Computed values

Calculations on ScAl2N3 in P3m1, no. 156 with PBE yield an atomic volume of 12 Å3/atom. With Stillinger-Weber (force field), we obtain for ordered Zn0.25Hg0.75Se in P-43m, no. 215 a compression modulus of 55 GPa.